Computed values

[HSE] ZrRhNiIn [F-43m]: mean density of states in a window of roughly ±0.2 eV centred on EF = 0.581 states/eV per atom, average Fermi velocity = 4.974 10⁵ m/s, shear modulus (VRH average) = 33.92 GPa, polycrystalline Young's modulus (Hill) = 95.26 GPa, elastic stiffness constant C11 = 179.6 GPa, elastic stiffness constant C12 = 158.7 GPa
[mBEEF] Ag8Al [I4/mmm]: mean density of states in a window of roughly ±0.2 eV centred on EF = 0.266 states/eV per atom
[HSE] ScZn2Ge [P4/mmm]: mean density of states in a window of roughly ±0.2 eV centred on EF = 0.223 states/eV per atom, average Fermi velocity = 10.54 10⁵ m/s, shear modulus (VRH average) = 59.40 GPa, polycrystalline Young's modulus (Hill) = 144.3 GPa, elastic stiffness constant C11 = 168.2 GPa, elastic stiffness constant C12 = 64.64 GPa
[GGA-PBEsol] V2In [I4/mmm], uniaxial strain ∥ [001]: -1.5%: mean density of states in a window of roughly ±0.2 eV centred on EF = 0.720 states/eV per atom, average Fermi velocity = 3.379 10⁵ m/s, polarization-averaged intraband plasma energy = 4.054 eV, basal-plane Drude plasma energy ħω_p = 4.737 eV, bare c-axis plasma frequency ωp,c = 2.106 eV, direction-averaged resistivity scaling figure of merit (ρ0λ) = 11.94 10⁻¹⁶ Ω m²
[WC] Co2CuAl [Fm-3m]: mean density of states in a window of roughly ±0.2 eV centred on EF = 1.193 states/eV per atom, average Fermi velocity = 2.099 10⁵ m/s, spin polarization near the Fermi level = -74.07 %, largest local spin magnetic moment μ_spin = 0.621 μ_B
[AM05] IrGe [R-3m]: mean density of states in a window of roughly ±0.2 eV centred on EF = 0.476 states/eV per atom, average Fermi velocity = 6.241 10⁵ m/s
[GGA-PBEsol] CaNi2InZn2 [P-3m1], lattice fixed to that of CaNi2AgZn2: mean density of states in a window of roughly ±0.2 eV centred on EF = 0.402 states/eV per atom
[r2SCAN+D3(BJ)] Mg6ZnAl [Pm-3] (remark: doubtful): mean density of states in a window of roughly ±0.2 eV centred on EF = 0.298 states/eV per atom
[GGA-PBEsol] cubic perovskite SrFeO3 [Pm-3m], +3% uniaxial strain along [001]: mean density of states in a window of roughly ±0.2 eV centred on EF = 0.224 states/eV per atom, spin polarization near the Fermi level = -29.41 %, largest local spin magnetic moment μ_spin = 2.718 μ_B, E_strain = 6.849 meV/atom, uniaxial stress (tension positive) = 6.454 GPa [experiment: unstrained SrFeO3 (perovskite, Pm-3m): ordered moment = 2.7 μB (for Fe, 77 K, helical spin structure)]
[optB88-vdW] Ta2WMo2 [I4mm]: mean density of states in a window of roughly ±0.2 eV centred on EF = 0.512 states/eV per atom
[HSE] CaZnAgIn [F-43m], lattice fixed to that of CaAuAgIn: mean density of states in a window of roughly ±0.2 eV centred on EF = 0.257 states/eV per atom, average Fermi velocity = 10.68 10⁵ m/s
[MS2] Zr3Au [P4/mmm]: mean density of states in a window of roughly ±0.2 eV centred on EF = 0.744 states/eV per atom, average Fermi velocity = 2.943 10⁵ m/s